formula	system	theory	result
first transition state in the aqueous cleavage of the Si-O bond of SiF3-OB(OH)3⁻ (a cluster model of borosilicate glass) by H3PO4	3 further explicit waters, etchant at 1 mol/L, associative path; at this point: Si-O forms	ωB97M-V/SMD//B3LYP-D4	WBI(Si–O_leaving) 0.80; charge of the central Si in Knizia's intrinsic atomic orbital scheme 2.04 e; IAO charge on the leaving O -0.90 e; Wiberg bond index (WBI) for the incipient Si–O bond 0.25
the second transition state in the aqueous cleavage of the Si-O bond of Si(OH)F2-OSiH3 (a cluster model of SiO2) by water (helped by H2SO4)	3 further explicit waters, etchant at 1 mol/L, its parts already together, associative path; at this point: 2 H transfers	ωB97M-V/SMD//B3LYP-D4	WBI(Si–O_leaving) 0.49; charge of the central Si in Knizia's intrinsic atomic orbital scheme 1.97 e; IAO charge on the leaving O -0.96 e
the intermediate in the aqueous cleavage of the Si-O bond of Si(CH(CH3)2)(OH)2-OSiH3 (a cluster model of a low-k film or a silane's monolayer) by OH⁻	3 further explicit waters, etchant at 1 mol/L, associative path; at this point: adduct	ωB97M-V/SMD//B3LYP-D4	WBI(Si–O_leaving) 0.47; charge of the central Si in Knizia's intrinsic atomic orbital scheme 1.74 e; IAO charge on the leaving O -1.02 e
first transition state in the aqueous cleavage of the Si-O bond of SiH2(OH)-OSiH3 (a cluster model of hydrogen silsesquioxane) by H3PO4	3 further explicit waters, etchant at 1 mol/L, associative path; at this point: Si-O forms	ωB97M-V/SMD//B3LYP-D4	WBI(Si–O_leaving) 0.69; charge of the central Si in Knizia's intrinsic atomic orbital scheme 1.35 e; IAO charge on the leaving O -1.01 e; Wiberg bond index (WBI) for the incipient Si–O bond 0.23
intermediate in the aqueous cleavage of the Si-O bond of Si(OH)2F-OSiH3 (a cluster model of SiO2) by water (helped by ethylenediamine)	3 further explicit waters, etchant at 1 mol/L, associative path; at this point: adduct	ωB97M-V/SMD//B3LYP-D4	WBI(Si–O_leaving) 0.51; charge of the central Si in Knizia's intrinsic atomic orbital scheme 1.89 e; IAO charge on the leaving O -1.03 e
the first transition state in the aqueous cleavage of the Si-O bond of Si(CH3)2(OSi(CH3)3)-OSi(CH3)3 by OH⁻	3 further explicit waters, etchant at 1 mol/L, associative path; at this point: Si-O forms	ωB97M-V/SMD//B3LYP-D4	WBI(Si–O_leaving) 0.61; charge of the central Si in Knizia's intrinsic atomic orbital scheme 1.64 e; IAO charge on the leaving O -1.02 e; Wiberg bond index (WBI) for the incipient Si–O bond 0.25
the intermediate in the aqueous cleavage of the Si-O bond of Si(OCH3)2(CH=CH2)-OCH3 by acid hydrolysis with H3O⁺	3 further explicit waters, etchant at 1 mol/L, associative path; at this point: adduct	ωB97M-V/SMD//B3LYP-D4	WBI(Si–O_leaving) 0.28; charge of the central Si in Knizia's intrinsic atomic orbital scheme 1.75 e; IAO charge on the leaving O -0.55 e
third transition state (TS3) in the mechanism by which HF breaks the Si–O bond of Si(OH)2F-OSiH3 (a cluster representing SiO2) in water	3 further explicit waters, etchant at 1 mol/L, associative path; at this point: Si-O breaks	ωB97M-V/SMD//B3LYP-D4	WBI(Si–O_leaving) 0.22; charge of the central Si in Knizia's intrinsic atomic orbital scheme 2.00 e; IAO charge on the leaving O -0.86 e
second intermediate in the aqueous cleavage of the Si-O bond of Si(OSi(OH)3)F2-OSi(OH)3 (a cluster model of SiO2) by HF with H3O⁺	3 further explicit waters, etchant at 1 mol/L, its parts already together, associative path; at this point: adduct	ωB97M-V/SMD//B3LYP-D4	WBI(Si–O_leaving) 0.34; charge of the central Si in Knizia's intrinsic atomic orbital scheme 2.06 e; IAO charge on the leaving O -0.85 e
second transition state in the aqueous cleavage of the Si-O bond of Si(OSiH3)2(CH3)-OSiH3 (a cluster model of a low-k organosilicate) by water (helped by F⁻)	3 further explicit waters, etchant at 1 mol/L, associative path; at this point: Si-O breaks and H transfer	ωB97M-V/SMD//B3LYP-D4	WBI(Si–O_leaving) 0.17; charge of the central Si in Knizia's intrinsic atomic orbital scheme 1.78 e; IAO charge on the leaving O -1.04 e
the second transition state in the aqueous cleavage of the Si-O bond of Si(OSi(OH)3)2F-OSi(OH)3 (a cluster model of SiO2) by F⁻	3 further explicit waters, etchant at 1 mol/L, associative path; at this point: Si-O breaks	ωB97M-V/SMD//B3LYP-D4	WBI(Si–O_leaving) 0.21; charge of the central Si in Knizia's intrinsic atomic orbital scheme 2.02 e; IAO charge on the leaving O -1.02 e
second transition state of Si-O bond breaking during aqueous etching of SiO2 with H3PO4 (modeled by the Si(OH)3-OSiH3 cluster)	3 further explicit waters, etchant at 1 mol/L, associative path; at this point: H transfer	ωB97M-V/SMD//B3LYP-D4	WBI(Si–O_leaving) 0.45; charge of the central Si in Knizia's intrinsic atomic orbital scheme 1.87 e; IAO charge on the leaving O -0.91 e
fifth intermediate in the aqueous cleavage of the Si-O bond of Si(NH2)2(OH)-OSiH3 (a cluster model of silicon oxynitride) by water (helped by H3PO4)	3 further explicit waters, etchant at 1 mol/L, associative path; at this point: adduct	ωB97M-V/SMD//B3LYP-D4	WBI(Si–O_leaving) 0.69; charge of the central Si in Knizia's intrinsic atomic orbital scheme 1.85 e; IAO charge on the leaving O -1.02 e
first transition state in the aqueous cleavage of the Si-O bond of Si(CH3)(OH)2-OSi(OH)3 (a cluster model of a low-k organosilicate) by HF2⁻	3 further explicit waters, etchant at 1 mol/L, associative path; at this point: Si-F forms and H transfer	ωB97M-V/SMD//B3LYP-D4	WBI(Si–O_leaving) 0.70; charge of the central Si in Knizia's intrinsic atomic orbital scheme 1.81 e; IAO charge on the leaving O -1.02 e; Wiberg bond index (WBI) for the incipient Si–F bond 0.24
the fourth intermediate in the aqueous cleavage of the Si-O bond of Si(NH2)3-OSiH3 (a cluster model of silicon oxynitride) by water	3 further explicit waters, in pure water, associative path; at this point: adduct	ωB97M-V/SMD//B3LYP-D4	WBI(Si–O_leaving) 0.55; charge of the central Si in Knizia's intrinsic atomic orbital scheme 1.75 e; IAO charge on the leaving O -1.04 e
second intermediate in the aqueous cleavage of the Si-O bond of Si(OH)2F-OSi(OH)3 (a cluster model of SiO2) by water (helped by H3PO4)	3 further explicit waters, etchant at 1 mol/L, associative path; at this point: adduct	ωB97M-V/SMD//B3LYP-D4	WBI(Si–O_leaving) 0.35; charge of the central Si in Knizia's intrinsic atomic orbital scheme 1.94 e; IAO charge on the leaving O -0.86 e